First-principles data

crystal & space group & case & theory & ΔE_f of the defect at midgap under optimal growth conditions for its formation [eV] \\
\hline
CdZnTe2 & I-42d & Ag on Zn's site & the study of a defect (r²SCAN+rVV10, against HSE06's band edges) & 0.14 \\